Calculated properties

| crystal | case | theory | remark | result |
|---|---|---|---|---|
| clean Pt(111) | one impact of a neutral 14.3 eV Xe atom, incident angle 45° (0° = normal), undeflected path 1.61 Å from one Pt and 1.20 Å from a second, both in the top layer, sample at 0 K, depths referenced to the topmost host atom, negative outward | r2SCAN molecular dynamics | one trajectory, not a mean | change in potential energy ΔU at t = 320.8 fs 1.97 eV |
| F-modified Si(100) (13.5 F nm⁻² added to the bare p(2×2) buckled-dimer reconstruction) | one impact of a neutral 25 eV Ar atom, incident along the normal, aimed at a point 0.1 Å from the middle of the widest gap between the top atoms, on a line that passes 1.44 Å from F 0.5 Å below the top and 0.89 Å from Si 3.5 Å below the top, slab at 0 K, depths below the host's highest atom, negative above it | r2SCAN molecular dynamics | one trajectory, not a mean | change in potential energy ΔU at t = 38.7 fs 3.58 eV; change in potential energy ΔU at t = 46.1 fs 8.03 eV; change in potential energy ΔU at t = 55.5 fs 14.50 eV; change in potential energy ΔU at t = 181.6 fs 16.28 eV; change in potential energy ΔU at t = 358.5 fs 12.40 eV; change in potential energy ΔU at t = 469.5 fs 11.19 eV |
| bare W(100) | one impact of a neutral 25 eV He atom, incident along the normal, on a line that passes 0.70 Å from W at the top and 1.57 Å from W 1.5 Å below the top, slab at 0 K, depths below the host's highest atom, negative above it | r2SCAN molecular dynamics | one trajectory, not a mean | change in potential energy ΔU at t = 82.6 fs 0.73 eV |